Relaxed structures from a DFT study of Cl on Te's site next to Na on Cd's site in CdTe (F-43m)

They can include metastable forms, forms that only their symmetry keeps from distorting, and reference structures, such as a clean host or a free molecule. Many lattices were held, and may come from another functional. Learned potentials proposed many of the starting structures, and made any amorphous part.

A supercell with the defect (31 Cd, 1 Cl, 1 Na and 31 Te atoms), relaxed in r2SCAN:
64
Lattice="0 0 13.1147 0 13.1149 0 -13.1149 0 0" pbc="T T T"
Cd -13.027 0.002 0.046
Cd -6.545 0.018 0.018
Cd -9.837 3.19 0.046
Cd -6.611 6.552 0.003
Cd -9.854 9.824 0.018
Cd -3.273 9.889 0.004
Cl -1.912 5.187 1.361
Te -8.21 4.909 1.648
Te -4.939 8.218 1.595
Te -8.202 11.481 1.637
Te -1.631 11.489 1.648
Te -4.873 1.643 1.679
Te -11.507 1.672 1.679
Te -11.48 8.151 1.679
Na -0.356 3.64 2.917
Cd -9.87 0.034 3.253
Cd -6.577 3.281 3.275
Cd -3.402 6.679 3.337
Cd -6.574 9.853 3.273
Cd -0.003 9.855 3.275
Cd -3.232 0.002 3.367
Cd -9.837 6.511 3.366
Te -8.194 1.633 4.924
Te -1.596 1.674 4.883
Te -11.507 4.878 4.885
Te -4.874 4.877 4.915
Te -8.176 8.199 4.924
Te -1.599 8.152 4.915
Te -11.47 11.472 4.924
Te -4.919 11.455 4.924
Cd -0.026 0.035 6.522
Cd -9.87 3.303 6.523
Cd -6.546 6.539 6.539
Cd -3.261 9.824 6.539
Cd -6.556 0.001 6.555
Cd -3.231 3.19 6.555
Cd -13.027 6.51 6.556
Cd -9.838 9.835 6.555
Te -11.47 1.633 8.199
Te -4.92 1.633 8.216
Te -8.203 4.919 8.191
Te -1.631 4.909 8.183
Te -11.469 8.199 8.216
Te -4.92 8.198 8.184
Te -8.196 11.474 8.198
Te -1.641 11.482 8.191
Cd -9.838 0.001 9.837
Cd -3.261 0.018 9.848
Cd -6.574 3.283 9.819
Cd -0.003 3.281 9.816
Cd -9.854 6.539 9.848
Cd -3.275 6.552 9.783
Cd -6.563 9.841 9.83
Cd -0.005 9.853 9.819
Te -8.176 1.633 11.473
Te -1.599 1.643 11.52
Te -11.479 4.877 11.519
Te -4.939 4.96 11.454
Te -8.209 8.198 11.474
Te -1.683 8.218 11.453
Te -11.47 11.455 11.473
Te -4.92 11.487 11.474
Cd -3.394 3.227 12.998
Cd -13.06 6.676 12.994

A supercell with the defect (31 Cd, 1 Cl, 1 Na and 31 Te atoms), relaxed in HSE06:
64
Lattice="0 0 13.1147 0 13.1149 0 -13.1149 0 0" pbc="T T T"
Cd -13.032 0.001 0.04
Cd -6.548 0.014 0.014
Cd -9.837 3.196 0.04
Cd -6.606 6.552 0.004
Cd -9.849 9.827 0.014
Cd -3.273 9.885 0.004
Cl -1.9 5.176 1.374
Te -8.212 4.912 1.645
Te -4.939 8.218 1.598
Te -8.2 11.479 1.637
Te -1.634 11.491 1.645
Te -4.881 1.643 1.674
Te -11.498 1.661 1.667
Te -11.479 8.16 1.675
Na -0.334 3.614 2.943
Cd -9.867 0.031 3.254
Cd -6.579 3.282 3.273
Cd -3.403 6.681 3.344
Cd -6.574 9.852 3.276
Cd -0.004 9.858 3.273
Cd -3.239 0.001 3.361
Cd -9.837 6.517 3.361
Te -8.195 1.634 4.922
Te -1.611 1.662 4.895
Te -11.498 4.89 4.896
Te -4.882 4.881 4.915
Te -8.178 8.201 4.924
Te -1.603 8.16 4.915
Te -11.471 11.473 4.922
Te -4.922 11.456 4.924
Cd -0.025 0.031 6.525
Cd -9.867 3.303 6.526
Cd -6.549 6.543 6.544
Cd -3.263 9.827 6.544
Cd -6.558 0.001 6.555
Cd -3.238 3.196 6.557
Cd -13.032 6.517 6.557
Cd -9.838 9.837 6.555
Te -11.47 1.634 8.198
Te -4.922 1.632 8.215
Te -8.2 4.919 8.193
Te -1.634 4.912 8.182
Te -11.469 8.201 8.215
Te -4.919 8.198 8.186
Te -8.196 11.474 8.197
Te -1.64 11.479 8.193
Cd -9.838 0.002 9.835
Cd -3.264 0.014 9.845
Cd -6.573 3.28 9.82
Cd -0.004 3.282 9.814
Cd -9.849 6.542 9.845
Cd -3.275 6.552 9.787
Cd -6.563 9.841 9.83
Cd -0.002 9.852 9.819
Te -8.178 1.632 11.471
Te -1.603 1.642 11.512
Te -11.478 4.881 11.511
Te -4.939 4.957 11.454
Te -8.207 8.198 11.473
Te -1.679 8.218 11.453
Te -11.469 11.456 11.471
Te -4.919 11.485 11.473
Cd -3.396 3.22 12.996
Cd -13.053 6.678 12.992

A supercell with the defect (31 Cd, 1 Cl, 1 Na and 31 Te atoms), relaxed in PBEsol:
64
Lattice="0 0 13.1147 0 13.1149 0 -13.1149 0 0" pbc="T T T"
Cd -6.547 0.015 0.014
Cd -9.832 3.195 0.036
Cd -6.61 6.552 0.004
Cd -9.851 9.826 0.014
Cd -3.274 9.889 0.004
Cd -13.031 13.111 0.036
Cl -1.923 5.199 1.35
Te -8.212 4.91 1.647
Te -4.944 8.222 1.594
Te -8.195 11.474 1.637
Te -1.631 11.491 1.647
Te -11.482 1.646 1.658
Te -4.88 1.639 1.677
Te -11.475 8.159 1.677
Na -0.349 3.628 2.929
Cd -9.857 0.021 3.252
Cd -6.576 3.283 3.274
Cd -3.412 6.69 3.344
Cd -6.572 9.85 3.279
Cd -0.005 9.855 3.273
Cd -9.832 6.521 3.362
Cd -3.243 13.111 3.362
Te -8.196 1.635 4.922
Te -1.62 1.647 4.91
Te -11.482 4.898 4.911
Te -4.881 4.879 4.92
Te -8.176 8.203 4.927
Te -1.6 8.159 4.919
Te -11.472 11.475 4.921
Te -4.924 11.455 4.927
Cd -0.027 0.021 6.535
Cd -9.857 3.305 6.536
Cd -6.548 6.543 6.543
Cd -3.264 9.827 6.543
Cd -6.561 0.003 6.553
Cd -3.242 3.195 6.562
Cd -13.031 6.521 6.561
Cd -9.84 9.84 6.553
Te -11.471 1.635 8.197
Te -4.924 1.629 8.217
Te -8.194 4.92 8.198
Te -1.631 4.91 8.181
Te -11.466 8.202 8.217
Te -4.92 8.199 8.186
Te -8.197 11.475 8.196
Te -1.641 11.474 8.198
Cd -9.84 0.003 9.832
Cd -3.264 0.015 9.846
Cd -6.571 3.277 9.822
Cd -0.004 3.282 9.817
Cd -9.85 6.543 9.845
Cd -3.275 6.552 9.783
Cd -6.564 9.843 9.828
Cd 0.001 9.85 9.822
Te -4.943 4.962 11.449
Te -1.684 8.222 11.449
Te -8.176 1.629 11.469
Te -1.601 1.638 11.513
Te -11.473 4.879 11.512
Te -8.207 8.199 11.473
Te -11.466 11.454 11.469
Te -4.92 11.486 11.473
Cd -3.405 3.219 12.987
Cd -13.052 6.687 12.983

A supercell with the defect (31 Cd, 1 Cl, 1 Na and 31 Te atoms), relaxed in RPBE:
64
Lattice="0 0 13.1147 0 13.1149 0 -13.1149 0 0" pbc="T T T"
Cd -6.536 0.023 0.026
Cd -6.615 6.551 0.004
Cd -9.859 9.815 0.027
Cd -3.273 9.894 0.005
Cd -13.005 0.008 0.066
Cd -9.844 3.169 0.066
Cl -1.938 5.215 1.338
Te -8.217 4.909 1.648
Te -4.947 8.226 1.591
Te -8.214 11.493 1.635
Te -1.631 11.496 1.648
Te -4.863 1.638 1.693
Te -11.54 1.703 1.729
Te -11.474 8.142 1.694
Na -0.404 3.684 2.874
Cd -9.877 0.04 3.261
Cd -6.576 3.285 3.271
Cd -3.411 6.69 3.348
Cd -6.583 9.862 3.267
Cd -0.007 9.855 3.27
Cd -3.213 0.008 3.387
Cd -9.844 6.492 3.388
Te -8.187 1.631 4.926
Te -1.551 1.704 4.853
Te -11.539 4.829 4.854
Te -4.864 4.863 4.92
Te -1.584 8.142 4.919
Te -8.174 8.193 4.923
Te -11.467 11.465 4.926
Te -4.914 11.453 4.923
Cd -0.017 0.041 6.515
Cd -3.212 3.169 6.55
Cd -9.876 3.295 6.516
Cd -13.006 6.491 6.55
Cd -6.536 6.53 6.534
Cd -3.25 9.815 6.534
Cd -9.835 9.825 6.558
Cd -6.546 13.113 6.558
Te -11.467 1.631 8.206
Te -4.914 1.634 8.219
Te -8.214 4.921 8.179
Te -1.63 4.909 8.177
Te -11.471 8.193 8.219
Te -4.921 8.2 8.18
Te -8.197 11.475 8.196
Te -1.642 11.493 8.179
Cd -6.583 3.289 9.81
Cd -0.007 3.285 9.816
Cd -3.274 6.552 9.779
Cd -6.564 9.842 9.828
Cd -0.011 9.862 9.81
Cd -9.835 13.113 9.847
Cd -3.251 0.023 9.857
Cd -9.859 6.53 9.857
Te -4.947 4.964 11.446
Te -1.686 8.226 11.446
Te -8.174 1.634 11.479
Te -1.584 1.638 11.53
Te -11.473 4.863 11.529
Te -8.212 8.2 11.471
Te -11.471 11.453 11.479
Te -4.921 11.491 11.471
Cd -3.406 3.213 12.987
Cd -13.047 6.687 12.984
